Q: What does r2SCAN give for In2AuPt (space group P-3m1)?
A: The volume-normalised absorption cross-section of a small spherical particle in water over 400–700 nm is 21 μm²/μm³ and the volume-normalised absorption cross-section of a small spherical particle in water over 700–1350 nm is 5.4 μm²/μm³.

Q: What does r2SCAN give for CrCoAs2 (space group Pmn21)?
A: The chromium 3d occupation number per atom is 5.0, the centroid of the occupied Cr 3d PDOS (EF = 0) is -2.43 eV, the cobalt 3d occupation number per atom is 7.9, the centroid of the occupied Co 3d PDOS (EF = 0) is -2.02 eV, the arsenic 4s occupation number per atom is 1.6 and the centroid of the occupied As 4s PDOS (EF = 0) is -11.58 eV.

Task: estimate the r2SCAN+rVV10 result for Cs4IrH6 (space group R-3c).
Answer: average volume per atom 27.5 Å³/atom

Task: estimate the r2SCAN+rVV10 result for Ga2Te3 (space group P21/c).
Answer: shear modulus μ 9.9 GPa, modulus of elasticity 25.3 GPa, Poisson ratio (ν) 0.28, theoretical density 5.30 g cm⁻³, bulk modulus B 17.9 GPa and elastic anisotropy (universal index) 2.4
When Ga2Te3 (sphalerite, F-43m) is measured, the density is 5.75 g/cm³.

Q: What does r2SCAN+U give for Nb2CoSr3O9 (space group C2/m)?
A: The mean Bader atomic volume of strontium is 16.4 Å³, the mean Bader atomic volume of cobalt is 8.4 Å³, the mean Bader atomic volume of niobium is 8.7 Å³ and the mean Bader atomic volume of oxygen is 13.2 Å³.

Q: What does r2SCAN+rVV10 give for TiS5 (space group Cmcm)?
A: The reflectance trough wavelength is 650 nm and the R at the reflectance dip is 37 %.

Q: What does r2SCAN give for GaTiRu2 (space group P4/mmm)?
A: The reflectance trough wavelength is 410 nm and the R at the reflectance dip is 55 %.

Task: estimate the r2SCAN shifted to the HSE06 gap result for PaNa3F8 (space group Pm-3m).
Answer: n∞ 1.49, high-frequency dielectric constant 2.23, n at 589 nm 1.51, Abbe number (νd) 58, photon energy at which the direct absorption coefficient reaches 1 μm⁻¹ 6.77 eV and calculated E_onset − Eg 0.15 eV